Computed values

LaRu2AlC (Cmcm) | r2SCAN | average La Bader charge 1.63 e | average Ru Bader charge -1.07 e | average Al Bader charge 1.54 e | average C Bader charge -1.04 e
MgInGaSe4 (I-4) | r2SCAN+rVV10 | average Mg Bader charge 1.64 e | average In Bader charge 1.12 e | average Ga Bader charge 1.08 e | average Se Bader charge -0.96 e
Lu2Co(SO4)2(TeO3)2 (P-1, #2) | r2SCAN+U | average Lu Bader charge 2.32 e | average Co Bader charge 1.45 e | average Te Bader charge 2.41 e | average S Bader charge 4.11 e | average O Bader charge -1.37 e
Li4MnH6 (Im-3m, #229) | r2SCAN | average Li Bader charge 0.88 e | average Mn Bader charge 0.46 e | average H Bader charge -0.66 e
RhPt5 (C2/m, #12) | r2SCAN | average Rh Bader charge 0.28 e | average Pt Bader charge -0.06 e
cesium pyrosulfate (C2/c, #15) | r2SCAN | average Cs Bader charge 0.93 e | average S Bader charge 3.96 e | average O Bader charge -1.40 e
ScAu4Al3 (R-3m, #166) | r2SCAN | average Sc Bader charge 1.63 e | average Au Bader charge -1.73 e | average Al Bader charge 1.76 e
C10H4O2S4 (P-1, #2) | r2SCAN+rVV10 | average C Bader charge 0.15 e | average H Bader charge 0.09 e | average O Bader charge -1.15 e | average S Bader charge 0.10 e
RbNdS2 (R-3m, #166) | r2SCAN+rVV10 | average Rb Bader charge 0.80 e | average Nd Bader charge 1.96 e | average S Bader charge -1.38 e
La8InBi5 (I-4, #82) | r2SCAN+rVV10 | average La Bader charge 1.28 e | average In Bader charge -1.84 e | average Bi Bader charge -1.68 e
BaYSi4 (Pbam, #55) | r2SCAN | average Ba Bader charge 1.22 e | average Y Bader charge 1.52 e | average Si Bader charge -0.68 e
Y4Sc2C3S3 (C2/c) | r2SCAN | average Y Bader charge 1.88 e | average Sc Bader charge 1.78 e | average C Bader charge -2.25 e | average S Bader charge -1.44 e
Mg3In2Sn (P4/mmm) | r2SCAN | average Mg Bader charge 1.44 e | average In Bader charge -1.45 e | average Sn Bader charge -1.41 e
SrCaCuAu (Amm2, #38) | r2SCAN | average Sr Bader charge 1.31 e | average Ca Bader charge 1.34 e | average Cu Bader charge -1.01 e | average Au Bader charge -1.63 e
Pt6Si5 (P21/m, #11) | r2SCAN | average Pt Bader charge -1.11 e | average Si Bader charge 1.33 e
Sr3Pd3Sb (Cmcm, #63) | r2SCAN | average Sr Bader charge 1.33 e | average Pd Bader charge -1.09 e | average Sb Bader charge -0.71 e